| Compound | System | Method | Remark | Result |
|---|---|---|---|---|
| β-phase Si₃N₄ (0001) surface with areal densities of 6.0 NH₂/nm² and 6.0 NH/nm² | band of the N-H stretch of NH bonded to Hf and Si (one mode per cell) at the reacting site after the step N-H* + N-Hf(NH2)3* → (N)2Hf(NH2)2* + NH3 (earlier: HfCl4 binds at N-H and loses Cl as HCl, then NH3 replaces the grafted group's Cl with NH2, releasing HCl (three times)), slab model with a cell area of 1.5 nm² | r2SCAN+rVV10 | the product may have lower forms | mean length of the stretching bonds 1.020 Å; Cartesian force constant between the bond's two atoms (along the bond) 39.5 eV/Å² |
| OH-terminated α-cristobalite SiO₂(101) with 4.9 single Si-OH groups per nm² | band of the Si-O stretch of OH bonded to Si (mixed with the motion of the slab's own bonds; the lower in wavenumber of 2 such; one mode per cell) at the reacting site after the step O-SiMe3* + AlMe2(OiPr) → O-AlMe(OiPr)* + SiMe4 (earlier: SiMe3(NMe2) binds at O-H and loses NMe2 as HNMe2), slab model with a cell area of 1.6 nm² | GGA-PBEsol | the product may have lower forms | mean length of the stretching bonds 1.637 Å |
| Si(100)-(2×1), with one NH2 and one H on each dimer, and every NH2 on the same side of the row | band of the symmetric C-H stretch of CH3 bonded to C (3 modes per cell) at the reacting site after the step N-H* + Hf(NEtMe)4 → N-Hf(NEtMe)3* + HNEtMe, 1.2 nm² cell | r2SCAN+rVV10 | the product may have lower forms | mean length of the stretching bonds 1.094 Å; Cartesian force constant between the bond's two atoms (along the bond) 29.5 eV/Å² |
| pristine Ru(0001) | band of the symmetric W-C stretch of C bonded to O and W (one mode per cell) at the reacting site before the step W(CO)5* → W(CO)4* + CO* (earlier: W(CO)6 dissociates at its bond to CO), slab model with a cell area of 1.0 nm² | rev-vdW-DF2 | - | mean length of the stretching bonds 2.037 Å |
| hydroxylated m-HfO₂(001) (7.6 μ-OH per nm²) | band of the antisymmetric Hf-O stretch of O bonded to three Hf (mixed with the Hf-O stretch of O bonded to two Hf; the 3rd highest in wavenumber of 3 such; one mode per cell) at the reacting site after the step O-H* + (O)2HfCl2* → (O)3HfCl* + HCl (earlier: HfCl4 binds at O-H and loses Cl as HCl, then the grafted group loses Cl as HCl to another O-H; one surface proton had also moved), slab model with a cell area of 1.1 nm² | r2SCAN+rVV10 | the product may have lower forms | mean length of the stretching bonds 2.062 Å; Cartesian force constant between the bond's two atoms (along the bond) 9.1 eV/Å²; share of the named motion in the band 68 % |